Calculated properties

formula, case, functional, remark, most stable defect charge state with the Fermi energy at the top of the silicon valence band [e], defect charge state with the Fermi level at the Si conduction band edge [e]
In_Si point defect near the HfO2/Si(001) interface, "interface 1 (HfO2 on the upper Si(001) face), 3.0 Å into the Si", TASK, one site in one model; shallow levels aren't counted, 0.00, -1
Si vacancy with added H near the interface of SiO2 on Si(001) (model 2), "depth in Si = 2.7 Å, relative to interface 1", r2SCAN, one site in one model; shallow levels aren't counted, 0.00, -1
substitutional B on a threefold-coordinated Si site with three Si neighbors near the Si2N2O/Si(001) interface, "depth in Si = 1.0 Å, relative to interface 2", HSE06, one site in one model; shallow levels aren't counted, 0.00, -1
N-vacancy center plus extra H in the near-interface region of the Si3N4/Si(001) structure, 0.3 Å into the a-Si3N4 from interface 1, HSE06, one site in one model; shallow levels aren't counted; the passivant doesn't stay bonded at the defect; the defect moves or rebonds away from this site; includes a wider rearrangement of the stack; its depth differs with its charge, 2, 0.00
vacancy on the Si site near the interface of the HfO2/SiO2 layers on Si(110), "6.5 Å into the Si from interface 4, the lower (110) face of Si against SiO2, at a site bonded to 4 Si", r2SCAN, one site in one model; shallow levels aren't counted; a nearby site is lower; a lower state of another sort isn't counted, 0.00, -2